DFT-r2SCAN run on SnSi3 (R-3m), on the lattice of GeSi3 finished: mean distance to the closest neighbouring atom = 2.320 Å, average distance from the Sn site to its 4 nearest neighbors = 2.450 Å
rVV10 run on HfVSe2Te2 (P-6m2), on the lattice of HfMoSe2Te2 finished: mean distance to the closest neighbouring atom = 2.742 Å, average distance from the V site to its 6 nearest neighbors = 2.594 Å
DFT-r2SCAN run on Ca2AlN4 (I4/mmm), on the lattice of Ca2AlO4 finished: mean distance to the closest neighbouring atom = 1.992 Å, mean distance between the N site and its first-shell neighbors = 1.866 Å
DFT-HSE06 run on Al2In2PAsSb2 (Cm), -1.5% uniaxial strain along [100], other dimensions held finished: mean distance to the closest neighbouring atom = 2.528 Å, shortest In–neighbor distance in the first coordination shell = 2.540 Å, longest In–neighbour distance in the first coordination sphere = 2.790 Å
DFT-r2SCAN run on AgAlTe2 (P-4m2), on the lattice of AgGaTe2 finished: mean distance to the closest neighbouring atom = 2.685 Å, average distance from the Al site to its 4 nearest neighbors = 2.656 Å
DFT-PBEsol run on Fe2Pt (Cmmm), on the lattice of Fe2Co finished: mean distance to the closest neighbouring atom = 2.340 Å, average distance from the Pt site to its 8 nearest neighbors = 2.488 Å
r2SCAN+D3(BJ) run on beta-V2O5 (P2_1/m), +2.4% uniaxial strain along [100], other dimensions held finished: mean distance to the closest neighbouring atom = 1.690 Å, shortest O–neighbor distance in the first coordination shell = 1.560 Å, longest O–neighbour distance in the first coordination sphere = 1.874 Å
DFT-r2SCAN run on SrCaPt3Zn (R3m), +1.5% uniaxial strain along [1-100], other dimensions held finished: mean distance to the closest neighbouring atom = 2.793 Å, shortest Sr–neighbor distance in the first coordination shell = 3.104 Å, longest Sr–neighbour distance in the first coordination sphere = 3.445 Å
DFT-r2SCAN run on Ta5Ru (Cmmm), +4.5% uniaxial strain along [100], other dimensions held finished: mean distance to the closest neighbouring atom = 2.769 Å, shortest Ru–neighbor distance in the first coordination shell = 2.733 Å, longest Ru–neighbour distance in the first coordination sphere = 2.913 Å
DFT-HSE06 run on w-BN, +1.5% shear strain between [11-20] and [1-100] finished: mean distance to the closest neighbouring atom = 1.548 Å, shortest N–neighbor distance in the first coordination shell = 1.548 Å, longest N–neighbour distance in the first coordination sphere = 1.570 Å
r2SCAN+D3(BJ) run on PoTeSe4 (P2/m), +3.6% shear strain between [100] and [010] finished: mean distance to the closest neighbouring atom = 2.827 Å, shortest Po–neighbor distance in the first coordination shell = 2.866 Å, longest Po–neighbour distance in the first coordination sphere = 2.888 Å
DFT-r2SCAN run on In2ZrF6 (C2/m), +2% uniaxial strain along [100], other dimensions held finished: mean distance to the closest neighbouring atom = 2.127 Å, shortest In–neighbor distance in the first coordination shell = 2.510 Å, longest In–neighbour distance in the first coordination sphere = 2.582 Å
DFT-r2SCAN run on Ba2CuZnGe2 (P-6m2), on the lattice of Ba2CuZnSn2 finished: mean distance to the closest neighbouring atom = 2.970 Å, average distance from the Ge site to its 3 nearest neighbors = 2.654 Å
DFT-PBEsol run on Cd2Al (P-62m), on the lattice of Ag2Al finished: mean distance to the closest neighbouring atom = 2.731 Å, mean distance between the Cd site and its first-shell neighbors = 2.866 Å
DFT-HSE06 run on SrLa2S2H4 (I4/mmm), on the lattice of SrAc2S2H4 finished: mean distance to the closest neighbouring atom = 2.662 Å, average distance from the La site to its 4 nearest neighbors = 2.620 Å
DFT-r2SCAN run on Co2PtNiAlSi (I212121), -1.5% biaxial strain in the (100) plane, other dimensions held finished: mean distance to the closest neighbouring atom = 2.291 Å, shortest Al–neighbor distance in the first coordination shell = 2.313 Å, longest Al–neighbour distance in the first coordination sphere = 2.418 Å